Computed values

Within rev-vdW-DF2, a layer of adsorbed CN on the Al-terminated γ-TiAl(110) slab (1.37 nm² cell) (remark: not checked against measurements; the surface itself rearranges; at best metastable in rev-vdW-DF2; lies above a mixture of thinner and denser layers in rev-vdW-DF2; may be far too high, as forms that rebuild the surface were set aside) is found to have a Ē_f per adsorbate (θ = 10.2 nm⁻², zero of energy: CH4(g), NH3(g), H2(g)) of 1.50 eV and a Ē_f per adsorbate (θ = 13.9 nm⁻², zero of energy: CH4(g), NH3(g), H2(g)) of 1.62 eV.

Within optB88-vdW//rev-vdW-DF2, adsorbed layer of H atoms on W(110) (1.14 nm² cell) is found to have an E_form per adsorbate (mean, 16.7 nm⁻², H2(g) reference) of -0.62 eV, an E_form per adsorbate (mean, 22.0 nm⁻², H2(g) reference) of -0.46 eV and an E_form per adsorbate (mean, 23.7 nm⁻², H2(g) reference) of -0.40 eV.

an adlayer of atomic F on Rh(111) (1.01 nm² cell) was studied in optB88-vdW//rev-vdW-DF2, where its E_form per adsorbate (mean, 13.9 nm⁻², F2(g) reference) equals -2.22 eV and its E_form per adsorbate (mean, 15.9 nm⁻², F2(g) reference) equals -2.08 eV.

adsorbed layer of H atoms on Al/Co-terminated CoAl(110) (0.91 nm² cell) was studied in rev-vdW-DF2 (remark: not checked against measurements), where its E_form per adsorbate (mean, 1.1 nm⁻², H2(g) reference) equals -0.74 eV, its E_form per adsorbate (mean, 4.4 nm⁻², H2(g) reference) equals -0.73 eV, its E_form per adsorbate (mean, 6.6 nm⁻², H2(g) reference) equals -0.70 eV, its E_form per adsorbate (mean, 8.8 nm⁻², H2(g) reference) equals -0.68 eV, its E_form per adsorbate (mean, 13.2 nm⁻², H2(g) reference) equals -0.53 eV and its E_form per adsorbate (mean, 15.4 nm⁻², H2(g) reference) equals -0.47 eV.